Ca<sub>3</sub>MgCd<sub>4</sub>Zn<sub>2</sub> (P4/mbm), wavelength: 633, thickness: 10
functional: DFT-PBEsol
smallest principal value of ħω_p: 3.49 eV
ratio of the second-largest to the largest principal plasma energy: 0.68
optical reflectivity at a wavelength of 633 nm: 69 %
quasi-static Q<sub>LSPR</sub> (−ε<sub>1</sub>/ε<sub>2</sub>) at 633 nm: 0.71
CIE L*: 87
red–green coordinate a*: -2

Br<sub>3</sub>Cl (Pmmn)
functional: r2SCAN+rVV10
formation energy: -0.07 eV atom⁻¹

In<sub>4</sub>Te<sub>4</sub>SeS (Pc)
functional: r2SCAN+rVV10, averaged at 300 K
average effective mass of holes: 0.73 mₑ

Cs2TeI6 (Fm-3m)
functional: DFT-HSE06
theoretical E<sub>g</sub> (direct): 2.13 eV

PtZrSe4 (P2/c)
functional: DFT-HSE06
theoretical E<sub>g</sub> (direct): 1.29 eV

vanadium dioxide fluoride (VO<sub>2</sub>F) (Cc)
functional: r2SCAN+rVV10
net spin moment: 0.00 Bohr magnetons per atom

Pt3CuAl8 (I4/mmm)
functional: DFT-r2SCAN
theoretical electronic band gap: 0.00 eV

caesium zirconate (Cs<sub>2</sub>ZrO<sub>3</sub>) (Cmcm)
functional: G0W0 with spin-orbit coupling
theoretical electronic band gap: 6.09 eV